DFT results

Task: estimate the hybrid DFT (HSE06) result for monoclinic Bi₂GaSbTe₆ [Pm] (Pm-ordered, unlike-pair fraction 50%) (remark: doubtful: it includes the strain energy of another functional's geometry).
Answer: energy relative to the Pm ordering with 30% unlike pairs -5.750 meV/atom